A neutral Ag-site vacancy in orthorhombic AgBiSBr2 (Cmcm) (calculated in a cell of 30 atoms) was studied in N12 (remark: doubtful), where its net spin magnetic moment per cell equals 0.331 Bohr magnetons and its maximum spin magnetic moment on a single atom equals 0.038 Bohr magnetons.
An Al-for-Fe substitution in cubic Sc2FePt (Fm-3m) (1-in-8 replacement) was studied in BLYP (remark: doubtful), where its net spin magnetic moment per cell equals 2.754 Bohr magnetons.
Within r2SCAN meta-GGA, the (10-11) facet of rhombohedral Rh3Sn4 (R-3m) (thickness t = 10.5 Å) is found to have a workfunction of 4.32 eV.
A (11-20) thin film of CaGe2 (around 10 Å in thickness) was studied in r2SCAN meta-GGA, where its workfunction equals 3.75 eV.
Nb2VRu6Zn3 (Immm) was studied in PBEsol+DMFT, where its highest long-lived on-site d-electron moment in the paramagnetic (PM) phase equals 0.132 Bohr magnetons, its largest instantaneous d-shell moment m_inst equals 1.731 Bohr magnetons and its quasiparticle mass enhancement equals 1.168.
rhombohedral B12SbP (R3m) was studied in r2SCAN meta-GGA, where its conduction-band effective mass equals 0.33 m₀.
Within rev-vdW-DF2, the (100) surface of YPd5Al2 (I4/mmm) (10.2 Å film) is found to have a workfunction of 4.48 eV.
Neutral interstitial H in trigonal SrMgCu2Si2 (P-3m1) (24-atom simulation cell, with respect to the elemental phases) was studied in r2SCAN+SOC (remark: doubtful: it includes the strain energy of another functional's geometry), where its formation energy equals -0.32 eV.
Within r2SCAN+D3(BJ), neutral antisite P on the S sublattice in rhombohedral CaPS3 (R-3) (calculated in a cell of 40 atoms) is found to have a mean outward displacement of first-shell atoms from the defect site of 0.038 Å and a largest displacement of a host atom of 0.127 Å.
Within HSE06 hybrid DFT, neutral antisite Ge on the Se sublattice (site 1 of 3) in triclinic Ge6SSe3Te2 (P1) (36-atom simulation cell, with respect to the elemental phases) (remark: doubtful: it includes the strain energy of another functional's geometry) is found to have a formation energy of 1.49 eV.
Within r2SCAN+SOC, MoPt7 (I4/mmm) is found to have a density of states within about 0.4 eV of the Fermi energy of 1.038 states/eV per atom.
Within PET-OMat-S (machine-learned potential), tetragonal WMoSi2 (P4mm) is found to have a wavenumber of the lowest-lying optical phonon at the Brillouin zone centre (negative if imaginary) of 192.8 1/cm.
Within GGA-PBEsol, a Ni-for-Fe substitution in tetragonal Mn3FeAl4 (P4/mmm) (1-in-4 replacement) is found to have a density of states within about 0.4 eV of the Fermi energy of 0.719 states/eV per atom and a maximum spin magnetic moment on a single atom of 2.276 Bohr magnetons.
Neutral interstitial H in monoclinic Pd5CuAl6 (P2/m) (calculated in a cell of 24 atoms) was studied in GGA-PBEsol, where its largest displacement of a host atom equals 0.204 Å.
A Nb-for-Cr substitution in cubic CrCo3 (Pm-3m) (1-in-8 replacement) was studied in GGA-PBEsol, where its lattice constant a equals 3.460 Å, its mean distance between the dopant and its 12 nearest neighbours equals 2.516 Å and its ΔV/V (per-atom volumes) equals 1.358 %.
tetragonal YbNi2B2C (I4/mmm) was studied in HSEsol, where its density of states within about 0.4 eV of the Fermi energy equals 0.232 states/eV per atom.
The (101) surface of Y8Ti (I4/mmm) (8.8 Å film) was studied in r2SCAN meta-GGA, where its workfunction equals 2.82 eV.
Within AM05, an Ir-for-Rh substitution in hexagonal Hf3Rh2In3 (P-62m) (1-in-6 replacement) is found to have a density of states within about 0.4 eV of the Fermi energy of 0.479 states/eV per atom.
A Cu-for-Ir substitution (next to 4 Ir and 8 Ta) in orthorhombic Ta3WIr4 (Pmmm) (1-in-16 replacement) was studied in MACE-MPA-0 (machine-learned potential), where its ΔE_sub equals 1.44 eV.
Within TASK, rhombohedral InAlSe3 (R3m) is found to have a directionally averaged hole effective mass (harmonic mean) of 1.100 m₀.
Within rMS-RPBEl, Pb substituting for Bi in a sheet of SiBiTe3 (1 in 6) (remark: doubtful) is found to have a net spin magnetic moment per cell of 0.500 Bohr magnetons and a maximum spin magnetic moment on a single atom of 0.042 Bohr magnetons.
Within r2SCAN meta-GGA, the (100) facet of orthorhombic WSi2C3 (Imm2) (thickness t = 9.1 Å) is found to have a mean nearest-neighbour (NN) spacing of 1.865 Å, a slab thickness between the outermost nuclei of 7.696 Å and a shortest interatomic contact of 1.775 Å.
Within r2SCAN meta-GGA, a neutral Bi-site vacancy in cubic Ba3Bi4O12 (Im-3) (calculated in a cell of 38 atoms) is found to have a density of states within about 0.4 eV of the Fermi energy of 0.605 states/eV per atom.
Within PET-OMAD-S (machine-learned potential), the (100) facet of monoclinic CdSbP (C2) (thickness t = 6.6 Å) is found to have a γ_surf of 0.59 J/m^2.